[HSE06 on r2SCAN+rVV10 geometries] ZrO₂ in the monoclinic P21/c structure, La content 6.25% of cation sites, oxygen-vacancy content 1.56% compensating and 3.12% uncompensated, per oxygen site, stress-free, one quasi-random Zr30La2O61 cell (remark: not checked against measurements): calculated band-gap energy (counting any defect levels) = 1.19 eV
[HSE06 hybrid DFT] alpha-BeO, diffusion of interstitial Au, path: the lowest for long-range travel within one plane, charge +1 (remark: a rival form or path lies close; not checked against measurements): migration volume ΔVm = ∂Em/∂P = 1.8 Å3, biaxial strain sensitivity of the activation energy for migration, (001) plane, tension positive = 97 meV/%, min. dE_m/dε over orientations (uniaxial stress ∥ [100], tensile ε > 0) = 1 meV/%, largest (most positive) strain coefficient of the migration energy among orientations, under uniaxial tension along [100] = 86 meV/%
[r2SCAN meta-GGA] Si-I, Au_Si–Fᵢ complex, in its lowest form at each charge (remark: the spin is unsure): (0/−) acceptor level above the valence band = 0.67 eV, shift per unit pressure of the (0/-1) defect level measured from the valence band edge, ET − EV = -3 meV/GPa, rate of change with pressure of EC − ET for the (0/-1) level = -15 meV/GPa
[G0W0@ωB97X-D3(BJ)//ωB97X-D3(BJ)] gaseous CF2I2, name: difluorodiiodomethane: EB of occupied level 7 (numbered from the HOMO, degenerate levels grouped) = 15.8 eV, EB of occupied level 8 (numbered from the HOMO, degenerate levels grouped) = 16.4 eV, EB of occupied level 9 (numbered from the HOMO, degenerate levels grouped) = 18.3 eV, EB of occupied level 10 (numbered from the HOMO, degenerate levels grouped) = 19.8 eV
[PBEsol on rescaled r2SCAN geometries] CoSi2 in Fm-3m, H trapped at a vacancy of Co (remark: not checked against measurements): log10 of the vacancy concentration per host atom required to trap 50% of the H at 100 °C = -5.6, log10 of the vacancy concentration per host atom required to trap 50% of the H at 400 °C = -3.5, log10 of the vacancy concentration per host atom required to trap 50% of the H at 800 °C = -2.5
[ωB97X-D3(BJ)] gaseous Co(SiH3)(CO)3⁺, doublet, rearranged, cation of: tricarbonyl(silyl)cobalt: Co partial atomic charge (Hirshfeld) = 0.20 e, Hirshfeld spin population ρ_spin(Co) = 1.15
[r2SCAN+rVV10//rev-vdW-DF2] CHC adsorbate on D0₂₃-type ZrAl₃(110), Al termination (remark: the same calculation in rev-vdW-DF2 missed its lab check): E_form using CH₄ gas and H₂ gas as references = 3.44 eV
[DD-r2SCAN] Cu2O in Pn-3m, Zn on Cu's site next to interstitial H, in its lowest form at each charge (remark: not checked against measurements): relaxation volume in charge state 0 = 4.1 Å3, lower bound over defect orientations of the formation energy change per unit tensile biaxial strain in the (001) plane, defect charge 0 = -30 meV/%, upper bound over defect orientations of the formation energy change per unit tensile biaxial strain in the (001) plane, defect charge 0 = 37 meV/%, lowest slope of formation energy vs. tensile strain among defect orientations, uniaxial stress along [110], charge 0 = -10 meV/%, dE_f/dε for uniaxial stress ∥ [110] (ε > 0 in tension, q = 0, max. over orientations) = 15 meV/%
[r2SCAN-D4/SMD//B3LYP-D4] the aqueous cleavage of the Si-O bond of Si(CH3)2(OH)-OSiH3 (a cluster model of a low-k organosilicate) by HF with HCl, 3 further explicit waters, etchant at 1 mol/L, its parts already together, associative path (remark: this method missed its lab check): relative Gibbs energy of the pre-reactive complex (25 °C, separated reactants as zero) = 15.1 kJ/mol, Gibbs free energy difference ΔG at 25 °C of transition state 1 (Si-F formation accompanied by H transfer) with respect to the sum of the isolated reactants = 65.8 kJ/mol, relative Gibbs energy of intermediate 1 (adduct, 25 °C, separated reactants = 0) = 60.7 kJ/mol, Gibbs free energy of the second transition state (H transfer) relative to the separated reactants at 25 °C = 65.2 kJ/mol, relative Gibbs energy of the adduct INT2 (25 °C, separated reactants as zero) = 62.1 kJ/mol, free energy of the product complex with respect to the isolated reactants at 25 °C = -0.5 kJ/mol
[HSE06-D3(BJ)//r2SCAN+rVV10] H-terminated GaP(001)-(2×2), reaction Si2H6(g) + H* → SiH3* + SiH4(g) (exchange with a surface group; the molecule's Si atom bonds to the surface group's H atom, and the rest of the molecule stays on the surface) at a surface P atom, one H on each dimer, 1.18 nm² cell (remark: its k-points omit Γ, so the gap may be too wide): lowest unoccupied orbital energy of the slab on the vacuum scale after the step, once any gaseous product has left = -2.78 eV
[r2SCAN with HSE06 band edges] gallium aluminum phosphide GaAl₃P₄ in P-43m, Nᵢ, an ordered alloy (remark: a lower state may be missing): lowest stable defect charge state = -1 e
[RPBE ΔSCF on r2SCAN+rVV10 geometries] bare Ta(110), C atom (in C6H14NSi; bonded to H, N and 2 C; one of 2 alike) of reacted SiH3(NiPr2) (split into C6H14NSi (on Ta) and 3 × H (on Ta)), coverage 0.81 per nm² (remark: its lab check passed, but had no case like this; other products may be lower; a charge-transfer final state, so the main line may lie higher): binding energy of the C 1s photoemission line (zero at the Fermi level, calibrated using one measured line) = 285.37 eV
[ωB97M-V/C-PCM//B3LYP-D4] reaction in which the F⁻ anion splits the Si–O bond of SiF₃–OZr(OH)₃ (a cluster model of zirconium silicate) in water, 3 further explicit waters, etchant at 1 mol/L, an alternative to the lowest path found, associative path (remark: this method missed its lab check; the metal has fewer neighbors than in many solids, so may react far more easily than its film; the metal may hold too few waters; forms with a further bridge, which can be much lower, were left out): ΔG‡ at 25 °C (maximum rise in G from the reactants or any prior minimum) = 54.1 kJ/mol
[rev-vdW-DF2] H adatom on the mixed Si/Ti-terminated TiSi(210) surface, axes b < c < a, the most weakly bound atom of an adsorbed layer of 10.3 H atoms/nm² (10 per cell), with the others left on the surface, most stable site: height h of H above the top atoms of the bare surface = 1.08 angstrom, shortest H–Si distance = 1.63 angstrom, shortest H–Ti distance = 2.02 angstrom, distance d_H–H to the nearest neighbouring H of the overlayer = 2.28 angstrom, Bader net atomic charge Q(H) = -0.58 e
[RPBE ΔSCF on r2SCAN+rVV10 geometries] TiN(100) (clean surface), surface N atom (bonded to 5 Ti, and to Si of the adsorbate; 0.1 Å above the adsorbate-free surface's top heavy atom) beside intact adsorbed SiCl2, coverage 0.86 per nm² (remark: its lab check passed, but had no case like this): binding energy of the N 1s photoemission line (zero at the Fermi level, calibrated using one measured line) = 397.36 eV, N 1s CLS relative to the substrate component = 0.14 eV
[RPBE//rev-vdW-DF2] fragmentation of adsorbed SiHCl₃ into adsorbed SiHCl₂ and one chlorine adatom on the Si-terminated (111) face of C54 TiSi₂ precovered with iodine at an areal density of 5.9 atoms/nm², 1.36 nm² cell (remark: the layer has a lower arrangement that the search missed; the surface itself rearranges; only an estimate, as no saddle converged; it binds differently on the clean surface): ΔETS relative to the clean surface (gas-phase reference for both) = 1.87 eV
[DD-PBE0] N-for-O substitution in amorphous Ga-Zn oxide with 1 Ga to every 1 Zn, at an O site originally bonded to Ga at 1.85 Å, Ga at 1.86 Å, Ga at 1.87 Å, Fermi level at the conduction band minimum, against ½N2 and ½O2 (remark: a learned potential made the glass; not checked against measurements, and a related check on crystals missed; one site in one model): E_f (q = +1) = 6.88 eV, E_f (q = -1) = 3.04 eV
[G0W0@ωB97X-D3(BJ)//ωB97X-D3(BJ)] gaseous Zn(OMe)2, name: dimethoxozinc (remark: not checked against measurements): EB of occupied level 8 (numbered from the HOMO, degenerate levels grouped) = 15.4 eV, EB of occupied level 9 (numbered from the HOMO, degenerate levels grouped) = 17.8 eV, EB of occupied level 10 (numbered from the HOMO, degenerate levels grouped) = 17.8 eV, EB of occupied level 11 (numbered from the HOMO, degenerate levels grouped) = 17.8 eV, EB of occupied level 12 (numbered from the HOMO, degenerate levels grouped) = 21.9 eV, EB of occupied level 13 (numbered from the HOMO, degenerate levels grouped) = 22.2 eV
[HSE06 hybrid DFT] wurtzite GaN, Ru_Ga, charge -1, spin 2, about Cs symmetry, nucleus: N with 3 Ga at 1.90 Å and 1 Ru at 2.15 Å, 2.15 Å from the atom with the most spin, mean of 2 alike (remark: the ground state is unsure): ¹⁴N A-tensor eigenvalue of smallest magnitude = 3.61 MHz, intermediate-magnitude principal value of the ¹⁴N hyperfine tensor = 4.54 MHz, ¹⁴N HFC tensor principal value of greatest magnitude = 6.35 MHz, core-polarization correction to the ¹⁴N Fermi-contact hyperfine coupling = -1.54 MHz
[r2SCAN meta-GGA] amorphous In-Ga-O with In:Ga = 3:1, O atom (neighbours In at 2.06 Å (which has 5 O), In at 2.14 Å (5 O), In at 2.36 Å (6 O), In at 2.42 Å (6 O); 3.62 Å from the defect) at an O vacancy (charge +2; the missing O was bonded to 4 In; nearest metals In at 2.1 Å, In at 2.2 Å, In at 2.4 Å, In at 2.6 Å and In at 3.5 Å) (remark: such values missed their lab check; a learned potential made the glass; the structure isn't a minimum in HSE06): C_Q(¹⁷O) = -2.68 MHz, asymmetry ηQ of the quadrupole coupling tensor = 0.69
[r2SCAN on HSE06 geometries] tetragonal SrTiO₃ in I4/mcm, Ir_Ti, charge +1, spin 1, about C1 symmetry, nucleus: Sr with 12 O at 2.64 to 2.87 Å, 3.4 Å from the atom with the most spin (remark: some of the distortion may be the host's own; the sign means little, as η is near 1): CQ(⁸⁷Sr) = -7.76 MHz
[DD-RSH-CAM] zinc-blende CdS in F-43m, interstitial Au: closest gold–sulfur distance, charge state +1 = 2.29 angstrom
[HSE06 hybrid DFT] P on In's site near the interface of Al2O3 on In-terminated InP(001), 0.4 Å into the InP from interface 1, the upper cation-terminated (001) face of InP against Al2O3, at a site bonded to 3 O + 2 P (remark: one site in one model; a metastable level; a charge may be bound only by the small cell; this method missed its lab check): +1/0 trap level above the InP valence band edge = 0.55 eV, thermodynamic transition level (+1/0), energy below the conduction band edge of InP = 0.77 eV, (+1/0) charge transition level above the VBM of amorphous Al₂O₃ = 2.27 eV, EC − Et (+1/0, a-Al₂O₃) = 3.16 eV
[r2SCAN ΔSCF on r2SCAN+rVV10 geometries] hydroxylated m-HfO₂(-111) with terminal and bridging OH coverages of 2.3 and 2.3 nm⁻², surface Hf atom (bonded to 6 O, and to O of the adsorbate; 1.5 Å below the adsorbate-free surface's top heavy atom; one of 2 alike) beside intact adsorbed Hf(OiPr)4, coverage 0.57 per nm² (remark: its lab check passed, but had no case like this; its calibration, in a metal, may not carry over; less sure for a transition metal in a compound): binding energy Eb of the hafnium 4f7/2 level with respect to the vacuum level of the surface without adsorbates (calibrated to one measured line) = 21.35 eV